DFT results

## amorphous InGaZnO4, In atom (with a share of the trapped electrons; neighbours O at 2.06, 2.15 and 2.16 Å; nearest metal In at 2.87 Å; 3.64 Å from the defect) at an O vacancy holding one H (charge -1; as H on metal; the missing O was bonded to 2 In and 1 Zn; nearest metals In at 2.0 Å, In at 2.1 Å, Zn at 2.4 Å, Ga at 2.8 Å and Ga at 2.9 Å)
r2SCAN results
remark: such values missed their lab check, which had only other elements; a learned potential made the glass; metals trap two of the electrons, and in HSE06 such forms are almost never as stable as charge +1
quadrupole coupling C_Q of ¹¹⁵In: -286 MHz
field-gradient asymmetry η: 0.21